{"formula": "gallium monoarsenide (GaAs)", "sg": "P42/mnm, No. 136", "case": "(100) facet, film 17.3 angstroms in thickness", "expt.": "GaAs (F-43m): electron affinity = 4 eV (single crystal, (100) face, photoemission yield spectroscopy)", "xc": "SCAN+rVV10", "electron affinity (EA) [eV]": 4.17}
{"formula": "SbTe", "sg": "P-3m1, No. 164", "case": "As on the Sb site (As(Sb)) (site 1 of 3), site fraction 1/24", "xc": "SevenNet-0+D3(BJ) (machine-learned potential)", "energy of substitution [eV]": 0.31}
{"formula": "beta-Ti3Au", "sg": "Pm-3n, No. 223", "case": "Cu on the Ti site (Cu(Ti)), site fraction 1/24", "xc": "vdW-DF", "near-Fermi-level density of states (DOS, window half-width ≈ 0.4 eV) [states/eV per atom]": 1.126}
{"formula": "Pt4In(001) slab", "sg": "Imma, No. 74", "case": "film 13.9 angstroms in thickness", "xc": "rev-vdW-DF2", "remark": "doubtful: it includes the strain energy of another functional's geometry", "surface energy γ [J/m2]": 1.99}
{"formula": "Cr2MoVN4", "sg": "P-6m2, No. 187", "xc": "DFT (PBEsol)", "remark": "without LO-TO splitting", "ω_max(Γ) [cm-1]": 650}
{"formula": "tetragonal WO3", "sg": "P4/ncc", "case": "In substituting for W, 1 in 8", "xc": "r2SCAN meta-GGA", "remark": "doubtful", "energy of substitution [eV]": 9.37}
{"formula": "La3Zn2Al(110) slab", "sg": "P4/mmm, No. 123", "case": "film 7.8 angstroms in thickness", "xc": "HSE06 hybrid DFT", "remark": "doubtful", "near-Fermi-level density of states (DOS, window half-width ≈ 0.2 eV) [states/eV per atom]": 0.622}
{"formula": "Cd2HgS3", "sg": "P1", "case": "Cu substituting for Cd (site 2 of 3), 1 in 12", "xc": "r2SCAN+D4", "remark": "doubtful: the moment doesn't fit the electron count, so bands are partly filled on this k-mesh", "net spin magnetic moment per cell [μ_B]": 0.833, "highest spin moment of any atom [μ_B]": 0.292}
{"formula": "VCrMoMn3", "sg": "I4/mmm, No. 139", "xc": "r2SCAN meta-GGA", "remark": "doubtful", "spin polarization near EF [%]": 6.68, "highest spin moment of any atom [μ_B]": 3.442}
{"formula": "CsHSe", "sg": "P21/m, No. 11", "xc": "r2SCAN meta-GGA", "average volume per atom [Å³/atom]": 34.3}
{"formula": "KHfTe2", "sg": "R3m, No. 160", "xc": "r2SCAN meta-GGA", "average volume per atom [Å³/atom]": 31.2}
{"formula": "MgBeSi2P4", "sg": "I-4, No. 82", "case": "Sn on the Si site (Sn(Si)) (site 2 of 2), site fraction 1/10", "xc": "LAK", "remark": "doubtful: it includes the strain energy of another functional's geometry", "energy of substitution [eV]": 0.51}
{"formula": "Ta3W2Mo(110) slab", "sg": "P4/mmm, No. 123", "case": "film 4.5 angstroms in thickness", "xc": "PBEsol+DMFT", "maximum dynamically screened moment of a d shell in the paramagnetic state [μ_B]": 0.196, "largest unscreened (instantaneous) d-shell local moment [μ_B]": 1.783, "effective mass enhancement": 1.036}
{"formula": "In6AsSb5", "sg": "P4mm, No. 99", "case": "neutral As antisite on the Sb site (As(Sb)) (site 2 of 5), calculated in a cell of 24 atoms", "xc": "r2SCAN meta-GGA", "near-Fermi-level density of states (DOS, window half-width ≈ 0.4 eV) [states/eV per atom]": 0.387}
{"formula": "LaRhPdP2", "sg": "P4/nmm, No. 129", "xc": "r2SCAN meta-GGA", "near-Fermi-level density of states (DOS, window half-width ≈ 0.2 eV) [states/eV per atom]": 0.367}
{"formula": "Hf2ZrN2(11-20) slab", "sg": "R3m, No. 160", "case": "film 8.0 angstroms in thickness", "xc": "PET-OMat-S (machine-learned potential)", "surface energy γ [J/m2]": 1.93}
{"formula": "TiBi2FeO6", "sg": "R3", "case": "neutral Bi vacancy (site 1 of 2), 30-atom cell", "xc": "HSE06 hybrid DFT", "average outward breathing displacement of the defect's nearest neighbours [Å]": 0.242, "largest atomic shift in the host crystal [Å]": 0.345}
{"formula": "Zr4Ru", "sg": "I4/m", "case": "(110) surface, 11.0 Å film", "xc": "rev-vdW-DF2", "near-Fermi-level density of states (DOS, window half-width ≈ 0.2 eV) [states/eV per atom]": 1.063}
{"formula": "CoC4N2H8O4", "sg": "C2/m", "case": "sheet, 1 layer", "xc": "MACE-MPA-0+D3(BJ) (machine-learned potential)", "cleaving energy [J/m2]": 0.45}
{"formula": "MgZn4S4Te", "sg": "R3m, No. 160", "xc": "PET-MAD-S 1.6 (machine-learned potential)", "VRH shear modulus G [GPa]": 28.51, "isotropic Young's modulus in the Voigt–Reuss–Hill (VRH) scheme [GPa]": 74.47, "stiffness matrix element C11 [GPa]": 103.8, "stiffness matrix element C12 [GPa]": 47.79, "stiffness matrix element C13 [GPa]": 37.81, "stiffness matrix element C33 [GPa]": 121.4}
{"formula": "YPt2Ge(001) slab", "sg": "Pnma, No. 62", "case": "film 8.3 angstroms in thickness", "xc": "r2SCAN+SOC", "work function [eV]": 3.71}
{"formula": "W2Se3Te", "sg": "P1", "case": "S substituting for Se (site 5 of 6), 1 in 12", "xc": "optB88-vdW", "remark": "doubtful: it includes the strain energy of another functional's geometry", "energy of substitution [eV]": -0.70}
{"formula": "In6N2P3As", "sg": "Cm, No. 8", "case": "Sb on the As site (Sb(As)), site fraction 1/4", "xc": "DFT (PBEsol)", "energy of substitution [eV]": 0.46}
{"formula": "Mg2CdZn2O5", "sg": "R-3m, No. 166", "case": "neutral Cd antisite on the Mg site (Cd(Mg)), calculated in a cell of 40 atoms", "xc": "r2SCAN+D3(BJ)", "calculated widest DOS gap near the Fermi level EF [eV]": 1.728, "calculated occupied-unoccupied gap [eV]": 1.728}